DFT results

Au; PW91 (remark: doubtful); N(E) within ~0.4 eV of E_F 0.284 states/eV per atom
Pd (Fm-3m); revPBE (remark: doubtful); N(E) within ~0.4 eV of E_F 1.711 states/eV per atom
Pd2NiPtGe4 (Pm), superlattice, 1/1 stacking; r²SCAN; N(E) within ~0.4 eV of E_F 0.275 states/eV per atom
ScAg2Mg (Fm-3m); PBE; N(E) within ~0.4 eV of E_F 0.644 states/eV per atom
VTaC2 (R-3m); AM05; N(E) within ~0.4 eV of E_F 0.434 states/eV per atom
LaPd2GaSb (P4/nmm), superlattice, 1/1 stacking; PBE; N(E) within ~0.4 eV of E_F 0.510 states/eV per atom
SnSb (P6/mmm), superlattice, 3/3 stacking; r²SCAN; N(E) within ~0.4 eV of E_F 0.513 states/eV per atom
Sn2Ge2S3Se4Te (P3m1), superlattice, 2/2 stacking; r2SCAN+D3(BJ); N(E) within ~0.4 eV of E_F 0.182 states/eV per atom
VSnSe4 (P-3m1); LDA; N(E) within ~0.4 eV of E_F 0.547 states/eV per atom; near-E_F spin polarization 53.40 %; maximum local spin moment 1.126 Bohr magnetons
TaVNb2C2N2 (Pm), superlattice, 1/1 stacking; LDA; N(E) within ~0.4 eV of E_F 0.558 states/eV per atom
Pt (P63/mmc); PBE; N(E) within ~0.4 eV of E_F 1.587 states/eV per atom
GdGeSn (I-4m2); LDA+U; N(E) within ~0.4 eV of E_F 0.442 states/eV per atom; near-E_F spin polarization -3.45 %; maximum local spin moment 6.958 Bohr magnetons
MnNi3Al2Zn2 (P4mm), superlattice, 2/2 stacking; WC; N(E) within ~0.4 eV of E_F 0.504 states/eV per atom; near-E_F spin polarization -15.23 %; maximum local spin moment 2.461 Bohr magnetons
Ag; PBE; N(E) within ~0.4 eV of E_F 0.272 states/eV per atom; free-carrier plasma energy averaged over all directions 8.988 eV; ρ_0λ averaged over transport directions 8.667 10⁻¹⁶ Ω m² [experimental value: plasma energy = 9 eV (approximate, Drude plasma energy)]
InAuB2C2 (P-3m1); r2SCAN+rVV10 (remark: doubtful: it relaxed to a cell whose proportions differ from the given one's by over 8%); N(E) within ~0.4 eV of E_F 0.216 states/eV per atom
SnSTe (P3m1); LDA; N(E) within ~0.4 eV of E_F 0.448 states/eV per atom